Simulation summary

We ran HSE06 on r2SCAN geometries on a Zn atom (neighbours O at 1.94, 1.95, 1.97 and 2.05 Å; nearest metal Ga at 3.07 Å; 2.74 Å from the defect) at interstitial H (charge 0; as H on metal; nearest metals Zn at 1.8 Å, Zn at 2.7 Å, Ga at 3.0 Å, Ga at 3.3 Å and Ga at 3.3 Å) in amorphous InGaZnO4 (a-InGaZnO4) (remark: a learned potential made the glass; the isotropic part lacks core polarization; this form is never the stable one in HSE06) and found that its isotropic ⁶⁷Zn hyperfine coupling is -5.1 MHz, its principal ⁶⁷Zn hyperfine value (smallest in size) is -4.7 MHz, its principal ⁶⁷Zn hyperfine value (middle in size) is -5.3 MHz and its principal ⁶⁷Zn hyperfine value (largest in size) is -5.3 MHz.

When germanium at a substitutional arsenic site at the extrinsic stacking fault on the (111) plane in gallium arsenide (GaAs) (F-43m, No. 216) (net charge -1 e) is calculated with HSE06 on r2SCAN geometries (VASP) (remark: not checked against measurements; uncertain by about 0.005 eV from the potential step across the fault), the segregation energy (on the site nearest the fault plane, negative if bound, from the side of the polar fault on which the guest's energy is lower) is 0.010 eV and the segregation energy (on the lowest site near the fault, negative if bound, from the side of the polar fault on which the guest's energy is lower) is 0.006 eV.